clean (0001) facet of Ru, reaction Ru(EtCp)2 → C14H17Ru* + H* (by C-H scission; Ru(EtCp)2 = bis(ethylcyclopentadienyl)ruthenium) at a full inhibitor layer of benzaldehyde (bound by benzaldehyde → C7H5O* + ½ H2; 2.5 per nm²), less one molecule per cell,, 1.57 nm² cell | rev-vdW-DF2//r2SCAN+rVV10 (remark: not checked against measurements) | transition-state energy (relative to the separated reactants): -0.24 eV | activation barrier (from the adsorbed state): 0.80 eV | shift of the transition-state energy by the inhibitor (inhibited less uninhibited surface, each at its best site): 1.59 eV | reaction energy (from the separated reactants to the adsorbed products): -0.77 eV
amorphous Al2O3 with 7.2 OH per nm², reaction Mo(CO)6 → Mo(CO)5* + CO at a full inhibitor layer of isopropanol (bound by iPrOH + OH* → C3H7O* + H2O; 3.6 per nm²), less one molecule per cell,, 1.11 nm² cell | optB88-vdW//r2SCAN+rVV10 (remark: not checked against measurements; one patch of a glass that a learned potential made; the slab has a lower form) | transition-state energy (relative to the separated reactants): 0.79 eV | activation barrier (from the adsorbed state): 1.63 eV | reaction energy (from the separated reactants to the adsorbed products): 0.45 eV | reaction energy (from the separated reactants to the separated products): 0.56 eV
amorphous carbon-doped silicon oxide (SiCOH) with a methyl/Si molar ratio of unity (represented by Si22C22O33H66), reaction Si-O + HCl → Si-Cl + H-O of one molecule with one Si-O bond, lowest found in a search over such bonds | r2SCAN+rVV10 (remark: barely checked against measurements; the glass is a bond-switching model; probably about 0.2 eV too low, to judge by coupled cluster on molecules) | transition-state energy (relative to the free gas and the empty glass): 0.81 eV
amorphous SiO2 with 4.1 OH per nm², reaction O-H* + Ru(EtCp)(NC4H4) → O-Ru(EtCp)* + pyrrole (Ru(EtCp)(NC4H4) = (ethylcyclopentadienyl)(pyrrolyl)ruthenium) at a full inhibitor layer of acetic acid (bound by AcOH + OH* → C2H3O2* + H2O; 3.4 per nm²), less one molecule per cell,, 1.45 nm² cell | HSE06-D3(BJ)//r2SCAN+rVV10 (remark: not checked against measurements; one patch of a glass that a learned potential made; the slab has a lower form) | transition-state energy (relative to the separated reactants): 0.43 eV | activation barrier (from the adsorbed state): 1.57 eV | shift of the transition-state energy by the inhibitor (inhibited less uninhibited surface, each at its best site): 0.83 eV | reaction energy (from the separated reactants to the adsorbed products): 0.15 eV | reaction energy (from the separated reactants to the separated products): 0.73 eV
clean (111) facet of Pt, reaction HfCp2Me2 → Hf(C5H5)Me2* + C5H5* (HfCp2Me2 = bis(cyclopentadienyl)dimethylhafnium), 1.07 nm² cell | rev-vdW-DF2//r2SCAN+rVV10 (remark: r2SCAN+rVV10 missed its lab check on barriers; a higher saddle may lie on the way; its electronic state is in doubt) | transition-state energy (relative to the separated reactants): -1.53 eV
a-Si3N4 surface bearing 4.3 NH2 groups and 4.3 NH groups per nm², reaction N-H* + Ru(EtCp)2 → N-Ru(EtCp)* + EtCpH (Ru(EtCp)2 = bis(ethylcyclopentadienyl)ruthenium) at a full inhibitor layer of benzoic acid (bound by PhCOOH + NH2* → C7H5O2* + NH3; 4.3 per nm²), less one molecule per cell,, 1.16 nm² cell | rev-vdW-DF2//r2SCAN+rVV10 (remark: not checked against measurements; from a constrained structure, not a true saddle; its edge-sharing tetrahedra may be unusually reactive; one patch of a glass that a learned potential made; the slab has a lower form) | transition-state energy (relative to the separated reactants): 4.81 eV | activation barrier (from the adsorbed state): 5.52 eV | shift of the transition-state energy by the inhibitor (inhibited less uninhibited surface, each at its best site): 3.19 eV
disordered RuO2 layer on Ru(0001), with 3.8 OH per nm² (a model of ruthenium's native oxide), reaction Ru(tmm)(CO)3 → Ru(tmm)(CO)2* + CO* (and then CO leaves to the gas; Ru(tmm)(CO)3 = tricarbonyl(trimethylenemethane)ruthenium), 1.57 nm² cell | optB88-vdW//r2SCAN+rVV10 (remark: r2SCAN+rVV10 missed its lab check on barriers; its electronic state is in doubt; one patch of a glass that a learned potential made) | transition-state energy (relative to the separated reactants): 0.22 eV
bare W(110), reaction MoCl5 → MoCl4* + Cl* at a full inhibitor layer of thiophene (bound by thiophene → C4H4S*; 2.7 per nm²), 1.48 nm² cell | optB88-vdW//r2SCAN+rVV10 (remark: not checked against measurements; from a constrained structure, not a true saddle) | transition-state energy (relative to the separated reactants): -0.85 eV | shift of the transition-state energy by the inhibitor (inhibited less uninhibited surface, each at its best site): 5.15 eV